Simulation summary

W (space group Im-3m, #229), W vacancy diffusion, self-diffusion by optB86b-vdW on r²SCAN geometries => Ea for diffusion, equilibrium cv 5.01 eV
clean Ru(0001) surface, tetrakis(tert-butoxo)hafnium adsorbed on a full inhibitor layer of butanethiol (bound by BuSH → C4H9S* + ½ H2; 5.7 per nm²), less one molecule per cell,, lateral cell area 1.57 nm², under 10 Pa of gas by transition-state theory on r²SCAN+rVV10 (remark: not checked against measurements; with estimated vibrations) => base-10 logarithm of the equilibrium fractional coverage of the intact adsorbate at 250 °C, without reactions -9.9
the gas-phase reaction Si(OH)(OtBu)3 + NH3 → Si(NH2)(OH)(OtBu)2 + tBuOH by transition-state theory on ωB97M-V//PBE0-D3(BJ) (remark: not checked against measurements; the barrier from the reactants' complex may be much higher) => log10 of the pseudo-first-order rate constant in s⁻¹ at 100 Pa of co-reactant and 200 °C -13.1, log10 of the pseudo-first-order rate constant in s⁻¹ at 100 Pa of co-reactant and 300 °C -10.5, log10 of the pseudo-first-order rate constant in s⁻¹ at 100 Pa of co-reactant and 400 °C -8.7
Ru2Si (space group Pnma) by r2SCAN meta-GGA (remark: not checked against measurements) => total EPC strength λ 0.456, transport electron-phonon coupling constant λtr along a 0.446, transport electron-phonon coupling constant λtr along b 0.462, transport electron-phonon coupling constant λtr along c 0.465, logarithmically averaged phonon energy ħω_log 19.2 meV
C dangling bond back-bonded to three Si atoms near the interface of SiO2 on the polar (0001) and (000-1) faces of 4H-SiC, 0.8 Å into the 4H-SiC from interface 2, the C face, (000-1), of 4H-SiC against SiO2, total charge 0, reaction: C-H + H2O → C-OH + H2 by HSE06 hybrid DFT (remark: one path at one site in one model; an end point may not be fully relaxed; more than one step, with one saddle converged; not checked against measurements) => energy of the activated complex (ref. charge-neutral passivated site alone and free H2O) 5.46 eV
zinc blende AlN co-doped with 16.7% Zn and 8.33% V on the cation sites, zero pressure, one Al36Zn8V4N48 SQS by DFT-LDA (remark: not checked against measurements) => cell parameter a 4.378 Å
aqueous cleavage of the Si-N bond of Si(NH2)2F-NHSiH3 (a cluster model of silicon nitride) by H2O2 (keeping its O-O bond), 3 additional explicit water molecules, 1 M etchant, associative mechanism by r²SCAN-D4/SMD//B3LYP-D4 (remark: this method missed its lab check) => relative Gibbs energy of the pre-reactive complex (25 °C, separated reactants as zero) 12.7 kJ/mol, free energy of the Si–O bond-forming transition state TS1 relative to the isolated reactants at 25 °C 34.5 kJ/mol, relative Gibbs energy of intermediate 1 (adduct, 25 °C, separated reactants = 0) 19.1 kJ/mol, second-intermediate free energy referenced to the free reactants (adduct, 25 °C) 31.4 kJ/mol, G(INT3, adduct) − G(separated reactants) at 25 °C -30.4 kJ/mol, Gibbs free energy change from the separated reactants to the fourth intermediate (an adduct) at 25 °C -18.3 kJ/mol
2H-MoS2, Na_Mo center by r²SCAN+rVV10 with HSE06 band edges (remark: a lower state may be missing) => transition level ε(2-/-) measured from the VBM 0.94 eV, transition level ε(2-/-) measured down from the CBM 0.54 eV
CuCl bulk phase (space group F-43m), etch reaction CuCl(s) + CH3COOH(g) → Cu(CH3COO)(g) + HCl(g) by ωB97M-V//r²SCAN+rVV10 (remark: only r2SCAN+rVV10 has a lab check's verdict) => ΔE_rxn per atom removed (overall reaction) 3.05 eV
amorphous Ta2O5 with 4.7 OH per nm², reaction O-H* + Zr(NMe2)4 → O-Zr(NMe2)3* + HNMe2 (first ligand exchange), 1.27 nm² cell by RPBE//r²SCAN+rVV10 (remark: not checked against measurements; one patch of a glass that a learned potential made; other bonds change too) => ΔE_rxn from the separated reactants to the separated products -0.58 eV, E_des (product) -0.49 eV
monoclinic HfO2 (space group P21/c), C on O's site, on the O site with 3 Hf neighbours at a mean 2.08 Å, net spin 1 μB at charge +3 and 0 μB at charge +2 by HISS (remark: it has rearranged away from the named sites; one charge is never the lowest (negative U); the spin is unsure; such values missed their lab check) => luminescence band width at 0 K for capture of an electron by the defect with charge +3 0.55 eV
dimer-reconstructed Si(100)-(2×1) surface with each dimer atom capped by one I, etch step (*Si)2(*SiI)SiI + I(g) → (*Si)2SiI2 + *SiI• (I• breaking the Si-Si dimer bond), A = 1.18 nm² per surface cell by r²SCAN+rVV10 (remark: a ligand bridges two atoms, which the equation doesn't show; includes the strain of a crowded layer; its electronic state is in doubt) => d(Si–I) of the new bond in the product 2.44 Å
gas-phase dissociation n-C3F7 → CF3CF2CF + F, parent molecule: heptafluoropropyl radical by B2GP-PLYP-D3(BJ)//ωB97X-D3(BJ) (remark: not checked against measurements) => bond dissociation energy (BDE) at 0 K 4.82 eV
S vacancy near the a-HfO2/monolayer-MoS2 interface, 1.5 Å into the monolayer MoS2 from interface 1, total charge +1, reaction: H in the S vacancy → the vacancy + H on a nearby anion by HSE06+D3(BJ) (remark: one path at one site in one model; the products have a lower arrangement; not checked against measurements) => reverse reaction barrier 2.86 eV, energy difference between final and initial states, E_f − Ei -1.32 eV
gas-phase dissociation BEtCl2⁺ → BEtCl + Cl⁺ by ωB97M-V//ωB97X-D3(BJ) (remark: not checked against measurements) => dissociation energy at 0 K 7.98 eV
rutile TiO2 (space group P42/mnm), Cu on Ti's site, charge -1, spin 1, about D2h symmetry, nucleus: O with 2 Ti at 1.90 to 1.92 Å and 1 Cu at 1.99 Å, 1.99 Å from the atom with the most spin, mean of 4 alike by HSE06 hybrid DFT => isotropic hyperfine interaction with the oxygen-17 nucleus -25.7 MHz, oxygen-17 anisotropic hyperfine constant b, defined by A∥ = a + 2b -12.9 MHz, ¹⁷O quadrupole coupling constant -3.95 MHz, quadrupole asymmetry parameter 0.70, N↑ − N↓ in the atom's Voronoi cell 0.151 electrons, s-orbital spin population in the atom's PAW sphere 0.007 electrons
surface dissociation step CH3C(CH)OH* + * → CH3C(CH)O* + H* on Al/Rh-terminated RhAl(110) by optB88-vdW//rev-vdW-DF2 (remark: not checked against measurements) => ΔrE for separately adsorbed species -0.71 eV
Langmuir–Hinshelwood step cyclo[CH(O)CHCHCHCHCH](a) + O(a) → cyclo[CCHCH(O)CHCHCH](a) + OH(a) over Ir(211) by rev-vdW-DF2 (remark: this method missed its lab check) => activation barrier with respect to the separately adsorbed reactants 1.49 eV
aqueous conversion of [VO(H2O2)(O2)2]⁻ (roughly pentagonal pyramidal, singlet, ligand bound by 4 O and 1 OH, protonated at O and coordinated O) to [VO(HO2)2(O2)]⁻ (pentagonal pyramidal, singlet, ligand bound by 4 O and 1 OH, protonated at O and coordinated O), balanced by liquid water; ligand, in any protonation state: peroxide by ωB97M-V/SMD//B3LYP-D4 with no outer waters (remark: not checked against measurements) => ΔG⦵ at 25 °C -1.1 kJ/mol
dissociation of rearranged CF2I2⁺ into CFI2 and F⁺ in the gas phase by ωB97M-V//ωB97X-D3(BJ) (remark: not checked against measurements) => dissociation energy at 0 K 12.68 eV
an interstitial O2 molecule in amorphous InGaZnO4, at a site beside a void where it rests at charge 0 as a triplet O2 molecule, with O bonded to no metal, and O bonded to no metal by DD-PBE0 (remark: a learned potential made the glass; not checked against measurements, and a related check on crystals missed; one site in one model; includes a lasting rearrangement of the glass) => transition level ε(2-/0) measured down from the CBM 0.79 eV, transition level ε(-/0) measured down from the CBM 0.79 eV, transition level ε(2-/-) measured down from the CBM 0.79 eV
prereaction complex for gas-phase formation of PtH(OH)Cl2(CO)2 from PtCl2(CO)2 and H2O by oxidative addition (OA), in the singlet electronic state by ωB97M-V//ωB97X-D3(BJ) (remark: not checked against measurements) => relative enthalpy at 298 K (vs. separated reactants) -22.2 kJ/mol
amorphous Ga-Zn mixed oxide with a molar Ga-to-Zn ratio of 5:1, O atom (neighbours Ga at 1.80 Å (which has 4 O), Ga at 1.82 Å (5 O), Ga at 2.26 Å (5 O); 2.73 Å from the defect) at interstitial H (charge -1; as H on metal; nearest metals Ga at 1.7 Å, Ga at 2.0 Å, Ga at 2.2 Å, Ga at 2.7 Å and Ga at 2.9 Å) by LAK ΔSCF on r²SCAN geometries (remark: not checked against measurements; a learned potential made the glass; usually not the lowest form at this charge; without the cell's charged background, about 0.2 eV higher per unit of positive charge) => ΔBE(O 1s) relative to the O mean in the defect-free film -0.52 eV
monoclinic ZrO2, Hg_Zr center, most favourable atomic arrangement for each defect charge by r2SCAN meta-GGA (remark: not checked against measurements) => algebraically smallest eigenvalue of Pij, the elastic dipole tensor, in the -2 charge state with EF at the valence-band edge (positive if the crystal expands) 6.8 eV, middle eigenvalue of the elastic dipole tensor, charge state -2, EF at the valence band maximum (positive for lattice expansion) 12.2 eV, largest principal value of the elastic dipole tensor in charge state -2 with the Fermi level at the VBM (positive for lattice expansion) 17.9 eV